| Compound | Method | Remark | Desorption rate constant at 200 °C, log10(k/s⁻¹) | Desorption rate constant at 300 °C, log10(k/s⁻¹) | Desorption rate constant at 400 °C, log10(k/s⁻¹) |
|---|---|---|---|---|---|
| CH3NH2 adsorbed on Mo(111) | detailed balance with unit sticking on RPBE//rev-vdW-DF2 | the same calculation in rev-vdW-DF2 missed its lab check on binding energies | 9.1 | 10.3 | 11.0 |